Pt5Li4 [I4/mmm]
functional: LDA
calculated bandgap energy: 0.00 eV

barium copper silver antimonide (Ba2CuAgSb2) [P-6m2], -1% uniaxial strain along [11-20]
functional: B3PW91
calculated smallest valence-to-conduction band gap at the same k-point: 1.249 eV

cesium rubidium osmium oxide (CsRbOsO4) [I-4]
functional: HSE06
average volume per atom: 27.8 Å³/atom

ruthenium cobalt silicide (RuCoSi) [P4/nmm]
functional: SevenNet-l3i5 (machine-learned potential)
average volume per atom: 12.5 Å³/atom